Crystal  Symmetry  System  Theory  Remark  Result  measured
Ba(OH)2·2H2O  Pm, No. 6  -  DFT-HSE06  -  calculated minimum direct energy gap 6.47 eV  -
RbY2CuS4  Cmcm  -  r²SCAN+rVV10  -  density ρ 4.10 g/cm^3; energy relative to competing phases -24 meV atom⁻¹; cohesive energy of the solid 5.18 eV atom⁻¹  -
GdMg4Tl3  Amm2  -  DFT-r2SCAN  -  formation energy -0.08 eV atom⁻¹  -
Nb2I7Cl  Cc  -  r²SCAN+D4  -  formation energy -0.71 eV atom⁻¹  -
YCrO4  I41/amd  -  constrained RPA (on PBEsol's bands without spin)  -  on-site Coulomb repulsion U in the frontier d bands from constrained RPA 3.4 eV; J_H (cRPA, frontier d bands) 0.37 eV; cRPA U/W ratio of the frontier d bands 3.09; ion-to-ion electron-transfer cost over the orbitals' spread due to hopping 3.63  -
Y2LuO3Cl3  Pmmn, No. 59  -  r²SCAN+D4  -  formation energy -3.43 eV atom⁻¹  -
Co2CrBr6  Pnnm  -  PBE+U  -  calculated minimum direct energy gap 1.57 eV  -
LaMo6Se8  R-3  -  DFT-r2SCAN  -  formation energy -0.89 eV atom⁻¹  -
InCoSr2O5  Ima2, No. 46  -  DFT-r2SCAN  -  volume 13.6 Å³/atom  -
MnTa2O6  C2/m  -  DFT-PBE  -  total magnetic moment per atom 0.00 μB/atom  -
ReCrO5  C2/c, No. 15  -  r²SCAN+rVV10  -  formation energy -1.79 eV atom⁻¹  -
Hf5Tl2Se8Br6  P-3, No. 147  -  r²SCAN+rVV10  -  volume 28.3 Å³/atom  -
NaSnN  P63mc  -  DFT-r2SCAN  -  bulk modulus B 60 GPa  -
orthorhombic perovskite sodium manganese trifluoride  -  -  DFT-HSE06  -  calculated minimum direct energy gap 5.03 eV; density ρ 3.49 g/cm^3  density 3.492 g/cm³ (X-ray density)
titanium monohydride  Cccm, No. 66  -  DFT-PBEsol  -  total magnetic moment per atom 0.00 μB/atom  -
DyLiNa2Cl6  R3, No. 146  -  DFT-r2SCAN  4f moments left out  total magnetic moment per atom 0.00 μB/atom  -
K2Ti4F13  I4mm  -  r²SCAN+U  -  formation energy -3.50 eV atom⁻¹  -
NiCaLiF6  C2/c, No. 15  -  DFT-r2SCAN  -  avg. E_bind of Li in the lattice 5.59 eV atom⁻¹; relative volume increase over the lattice with all lithium extracted 1.8 %; average voltage for full Li extraction 5.59 V; energy of the fully Li-extracted structure relative to competing phases 7 meV atom⁻¹; hull distance of the fully Li-depleted structure 7 meV atom⁻¹  -
TaScSr2N4  P2/m, No. 10  -  DFT-HSE06  -  total magnetic moment per atom 0.00 μB/atom  -
RhLaP  I-4m2, No. 119  -  DFT-PBE  -  formation energy -1.09 eV atom⁻¹  -
S2O7I3Cl3  P1, No. 1  -  r²SCAN+D4  -  formation energy -0.74 eV atom⁻¹  -
SrKP  F-43m, No. 216  -  DFT-HSE06  -  calculated band gap 1.93 eV  -
B2 ZnLa  -  (111)-oriented surface  DFT-r2SCAN  -  work function φ 2.89 eV  -
W2VS4Cl2  P-3m1, No. 164  -  r²SCAN+rVV10  -  total magnetic moment per atom 0.00 μB/atom  -